the gas-phase dissociative electron attachment e⁻ + CuCl(thf) → Cu(thf) + Cl⁻, thf: tetrahydrofuran by CCSD(T)//ωB97X-D3(BJ) (remark: not checked against measurements) -> thermodynamic threshold energy at 0 K 1.46 eV
dissociative electron attachment to SnCl3(hexafluoroacetylacetonate) in the gas phase, giving SnCl3 + the hexafluoroacetylacetonate anion, hfac: hexafluoroacetylacetonato by B2GP-PLYP-D3(BJ)//ωB97X-D3(BJ) (remark: not checked against measurements) -> thermodynamic threshold energy at 0 K -0.96 eV
gas-phase dissociative electron attachment e⁻ + NbCl5(NCMe) → NbCl5⁻ + MeCN, NCMe: acetonitrile by PBE0-D3(BJ)//ωB97X-D3(BJ) (remark: not checked against measurements) -> thermodynamic threshold energy at 0 K -2.41 eV
the gas-phase dissociative ionization e⁻ + Mg(EtCp)(NH2) → Mg(EtCp)⁺ + NH2 + 2 e⁻ by ωB97M-V//ωB97X-D3(BJ) (remark: not checked against measurements) -> thermodynamic threshold energy at 0 K 9.96 eV
gas-phase ion-pair formation e⁻ + Pt(OH)(hfac) → Pt(OH)⁺ + hfac⁻ + e⁻, hfac: hexafluoroacetylacetonato by B2GP-PLYP-D3(BJ)//ωB97X-D3(BJ) (remark: not checked against measurements) -> thermodynamic threshold energy at 0 K 8.85 eV
the gas-phase dissociative electron attachment e⁻ + TaF4(NHMe) → TaF3(NHMe) + F⁻ by CCSD(T)//ωB97X-D3(BJ) (remark: not checked against measurements) -> thermodynamic threshold energy at 0 K 2.96 eV
the gas-phase dissociative ionization e⁻ + BBr3(py) → BBr3 + pyridine⁺ + 2 e⁻, py: pyridine by CCSD(T)//ωB97X-D3(BJ) (remark: not checked against measurements) -> thermodynamic threshold energy at 0 K 10.48 eV
SnCl3(CF3COCHCOCF3) + e⁻ → SnCl3 + [CF3COCHCOCF3]⁺ (rearranged) + 2 e⁻, gas phase, hfac: hexafluoroacetylacetonato by B2GP-PLYP-D3(BJ)//ωB97X-D3(BJ) (remark: not checked against measurements) -> thermodynamic threshold energy at 0 K 13.18 eV
gas-phase dissociative ionization e⁻ + Nb(O)HEt2 → Nb(O)HEt⁺ + C2H5 + 2 e⁻ by PBE0-D3(BJ)//ωB97X-D3(BJ) (remark: not checked against measurements) -> thermodynamic threshold energy at 0 K 9.85 eV
gas-phase ion-pair formation e⁻ + Mo(NCMe)2 → Mo(NCMe)⁻ + MeCN⁺ + e⁻, NCMe: acetonitrile by CCSD(T)//ωB97X-D3(BJ) (remark: not checked against measurements; a ground state's spin is unsure) -> thermodynamic threshold energy at 0 K 13.26 eV
gas-phase dissociative electron attachment e⁻ + InMe2(SiCl3) → InMe2⁻ + SiCl3 by CCSD(T)//ωB97X-D3(BJ) (remark: not checked against measurements) -> thermodynamic threshold energy at 0 K 1.53 eV
the gas-phase dissociative ionization e⁻ + WHCl5 → WCl5⁺ + H + 2 e⁻ by CCSD(T)//ωB97X-D3(BJ) (remark: not checked against measurements) -> thermodynamic threshold energy at 0 K 9.97 eV
gas-phase dissociative ionization e⁻ + ScCp2(SH) → ScCp(SH)⁺ + Cp + 2 e⁻ by r²SCAN-D4//ωB97X-D3(BJ) (remark: not checked against measurements) -> thermodynamic threshold energy at 0 K 10.11 eV
gas-phase dissociative ionization e⁻ + LaH(NEtMe)2 → La(NEtMe)2⁺ (rearranged) + H + 2 e⁻ by B2GP-PLYP-D3(BJ)//ωB97X-D3(BJ) (remark: not checked against measurements) -> thermodynamic threshold energy at 0 K 7.23 eV
the gas-phase dissociative ionization e⁻ + Cr(CO)4(NH3) → Cr(CO)4⁺ + NH3 + 2 e⁻ by PBE0-D3(BJ)//ωB97X-D3(BJ) (remark: not checked against measurements; a ground state's spin is unsure) -> thermodynamic threshold energy at 0 K 8.26 eV
gas-phase dissociative electron attachment e⁻ + SbMe2(OiPr) → SbMe(OiPr)⁻ + CH3 by r²SCAN-D4//ωB97X-D3(BJ) (remark: not checked against measurements) -> thermodynamic threshold energy at 0 K 1.37 eV
gas-phase dissociative ionization e⁻ + TeCl(SMe) → TeCl + SMe⁺ (rearranged) + 2 e⁻ by r²SCAN-D4//ωB97X-D3(BJ) (remark: not checked against measurements) -> thermodynamic threshold energy at 0 K 10.19 eV
dissociative electron capture by isolated Mo(CO)(PH3) giving neutral CO and a loosely bound Mo(PH3)⁻ complex by CCSD(T)//ωB97X-D3(BJ) (remark: not checked against measurements; some of this molecule's thresholds have a large triples correction; a ground state's spin is unsure; the neutral has a lower form) -> thermodynamic threshold energy at 0 K 0.66 eV
gas-phase ion-pair formation e⁻ + SnMe2(NMe2) → SnMe(NMe2)⁺ + CH3⁻ + e⁻ by CCSD(T)//ωB97X-D3(BJ) (remark: not checked against measurements) -> thermodynamic threshold energy at 0 K 8.74 eV
the gas-phase dissociative electron attachment e⁻ + CrO2(OH)(OiPr) → CrO(OH)(OiPr)⁻ + O by r²SCAN-D4//ωB97X-D3(BJ) (remark: not checked against measurements; the double hybrid and the other functionals disagree) -> thermodynamic threshold energy at 0 K 3.88 eV
the gas-phase ion-pair formation e⁻ + VH(OEt)3 → V(OEt)3⁺ + H⁻ + e⁻ by PBE0-D3(BJ)//ωB97X-D3(BJ) (remark: not checked against measurements) -> thermodynamic threshold energy at 0 K 7.89 eV
gas-phase dissociative ionization e⁻ + Ti(OMe)4(SMe2) → Ti(OMe)4⁺ + Me2S + 2 e⁻ by ωB97M-V//ωB97X-D3(BJ) (remark: not checked against measurements) -> thermodynamic threshold energy at 0 K 9.16 eV
the gas-phase dissociative electron attachment e⁻ + Hf(NMe2)3(NSi2H6) → Hf(NMe2)3 + NSi2H6⁻ by B2GP-PLYP-D3(BJ)//ωB97X-D3(BJ) (remark: not checked against measurements) -> thermodynamic threshold energy at 0 K 2.40 eV
gas-phase dissociative ionization e⁻ + YCl2(OiPr) → YCl(OiPr) + Cl⁺ + 2 e⁻ by CCSD(T)//ωB97X-D3(BJ) (remark: not checked against measurements) -> thermodynamic threshold energy at 0 K 18.20 eV
gas-phase dissociative ionization e⁻ + CoCp(CO)(NMe3) → CoCp(NMe3) + CO⁺ + 2 e⁻ by B2GP-PLYP-D3(BJ)//ωB97X-D3(BJ) (remark: not checked against measurements; the double hybrid and the other functionals disagree; a ground state's spin is unsure; spin-contaminated) -> thermodynamic threshold energy at 0 K 14.58 eV
gas-phase dissociative ionization e⁻ + BMe3(SMe2) → BMe2(SMe2)⁺ + CH3 + 2 e⁻ by CCSD(T)//ωB97X-D3(BJ) (remark: not checked against measurements) -> thermodynamic threshold energy at 0 K 8.72 eV
gas-phase dissociative ionization e⁻ + NbF5(NCMe) → NbF5⁺ + MeCN + 2 e⁻, NCMe: acetonitrile by r²SCAN-D4//ωB97X-D3(BJ) (remark: not checked against measurements) -> thermodynamic threshold energy at 0 K 14.05 eV
gas-phase dissociative electron attachment e⁻ + MnCp(CO)2(N2) → Mn(CO)2(N2)⁻ + Cp by PBE0-D3(BJ)//ωB97X-D3(BJ) (remark: not checked against measurements; the double hybrid and the other functionals disagree; a ground state's spin is unsure) -> thermodynamic threshold energy at 0 K 2.95 eV
electron-induced gas-phase heterolytic cleavage of GeCl3(O2CH) to GeCl3⁻ and O2CH⁺ with rearrangement of the cation by CCSD(T)//ωB97X-D3(BJ) (remark: not checked against measurements) -> thermodynamic threshold energy at 0 K 7.63 eV
gas-phase dissociative ionization e⁻ + MnCp(CO)(NCMe) → MnCp(NCMe) + CO⁺ + 2 e⁻, NCMe: acetonitrile by r²SCAN-D4//ωB97X-D3(BJ) (remark: not checked against measurements; a ground state's spin is unsure) -> thermodynamic threshold energy at 0 K 14.67 eV
the gas-phase dissociative ionization e⁻ + Mg(EtCp)(NH2) → Mg(NH2)⁺ + EtCp + 2 e⁻ by CCSD(T)//ωB97X-D3(BJ) (remark: not checked against measurements) -> thermodynamic threshold energy at 0 K 10.66 eV
gas-phase dissociative ionization e⁻ + NbCl4(NEtMe) → NbCl4 + NEtMe⁺ (rearranged) + 2 e⁻ by PBE0-D3(BJ)//ωB97X-D3(BJ) (remark: not checked against measurements) -> thermodynamic threshold energy at 0 K 7.70 eV